First-principles data

crystal, space group, case, functional, remark, direction-averaged hole mass mh (harmonic mean) [m0]
C16H24Br4CuN2, No. 5, lattice parameters set to C16H24Cl4CuN2 values, DFT (LDA), doubtful, 4.480